First-principles data

antiferrodistortive SrTiO<sub>3</sub>, Ag incorporated on the Ti sublattice, charge 0, spin 1/2, about C1 symmetry, nucleus: Sr with 12 O at 2.57 to 2.95 Å, 3.39 Å from the atom with the most spin, mean of 2 alike by DD-PBE0 on HSE06 geometries (remark: this charge is never the stable one; some of the distortion may be the host's own; the isotropic part lacks core polarization) => isotropic HFC of ⁸⁷Sr 0.73 MHz, b(⁸⁷Sr) (hyperfine convention A∥ = a + 2b) -0.02 MHz
monoclinic ZrO2 in P21/c, Sr on Zr's site next to a vacancy of O, charge -1, spin 1/2, on the O site with 3 Zr at a mean 2.09 Å, about C1 symmetry, nucleus: Sr with 6 O at 2.29 to 2.53 Å, part of the defect, 3.78 Å from the atom with the most spin by HSE06 (remark: the isotropic part lacks core polarization) => isotropic HFC of ⁸⁷Sr -53.9 MHz, b(⁸⁷Sr) (hyperfine convention A∥ = a + 2b) -6.05 MHz